## (2×1) dimer reconstruction of silicon (100) bearing one chemisorbed hydrogen atom on each dimer atom, reaction Si-H* + SiH2(NEt2)2 → Si-NEt2* + SiH3(NEt2) (ligand's swap with surface hydrogen), A_cell = 1.18 nm²
r2SCAN+rVV10 results
remark: its k-points omit Γ, so the gap may be too wide
computed gap of the thin slab with its surface states (before the step): 1.69 eV
computed gap of the thin slab with its surface states (after the step, with any gaseous product gone): 1.61 eV

## α-cristobalite SiO2(101) with 4.9 single silanols per nm², reaction O-H* + Ti(OEt)4 → O-Ti(OEt)3* + EtOH (first ligand exchange), 1.63 nm² cell
HSE06-D3(BJ)//r2SCAN+rVV10 results
computed gap of the thin slab with its surface states (before the step): 7.75 eV
highest occupied level of the slab (before the step, relative to vacuum): -9.20 eV
lowest unoccupied level of the slab (before the step, relative to vacuum): -1.44 eV
computed gap of the thin slab with its surface states (at the transition state): 5.53 eV
computed gap of the thin slab with its surface states (after the step, with any gaseous product gone): 5.44 eV
highest occupied level of the slab (after the step, with any gaseous product gone, relative to vacuum): -7.54 eV